* ethyl mercaptan adsorbed on the clean (0001) surface of ruthenium, molecular adsorption, coverage 0.99 nm⁻²: r2SCAN+rVV10 (remark: at best metastable, as a reacted form is lower in r2SCAN+rVV10) shortest S-Ru bond length between adsorbate and surface 2.30 Å, largest Δr(S–H) upon adsorption 0.020 Å, largest Δr(S–C) upon adsorption 0.016 Å